Calculated properties

formula & system & theory & remark & F-Mo separation at the saddle point (bond formed in the reaction) [Å] & S-O separation at the saddle point (bond formed in the reaction) [Å] & r(S-F) at the TS, bond broken [Å] & lower bound on ν‡, the imaginary frequency at the saddle point [cm-1] \\
\hline
bare α-MoO3(010) & ligand transfer O* + SF4 → O-SF3* + F*, which hands F to a top Mo atom (originally bonded to 6 O), 1.29 nm² cell & r2SCAN+rVV10 & the slab may be too thin & 2.10 & 2.14 & 2.22 & 58 \\